First-principles data

Formula  System  Method  Remark  Result
amorphous In-Zn oxide (In:Zn = 2:1)  O atom (bonded to 2 In and 2 Zn; to 3 In and 1 Zn without the defect; 1.80 Å from the defect) at an O vacancy (charge 0; the missing O was bonded to 1 In and 3 Zn; nearest metals Zn at 1.9 Å, In at 2.2 Å, Zn at 2.3 Å, Zn at 2.3 Å and In at 3.3 Å)  HSE06 on r²SCAN geometries  such values missed their lab check; a learned potential made the glass; includes a lasting rearrangement of the glass  ¹⁷O quadrupolar coupling constant C_Q -1.77 MHz
*N₂H₄ → *NH₂NH + *H on PF₃*-precovered Rh(111), 3.0 PF₃* nm⁻²  surface cell area 1.01 nm²  harmonic transition-state theory on rev-vdW-DF2  this method missed its lab check on clean surfaces' barriers  lg(k_fwd/s⁻¹) at 200 °C 4.8; lg(k_fwd/s⁻¹) at 300 °C 6.2; lg(k_fwd/s⁻¹) at 400 °C 7.2; log10 of the site-normalized backward rate constant in s⁻¹ at unit coverages, 300 °C 3.1